Task: estimate the rev-vdW-DF2 result for the dissociation of adsorbed AlHI into adsorbed AlI and H on Mo(110) (remark: this method missed its lab check; an adsorbate has partly split).
Answer: barrier height from the adsorbed reactant to the transition state 0.01 eV

Q: What does optB88-vdW//rev-vdW-DF2 give for CH<sub>2</sub>C(O)CHC(C)O(ads) → CH<sub>2</sub>C(CH)O(ads) + CCO(ads) on Ru(10-11) (remark: the same calculation in rev-vdW-DF2 missed its lab check)?
A: The barrier height from the adsorbed reactant to the transition state is 1.06 eV.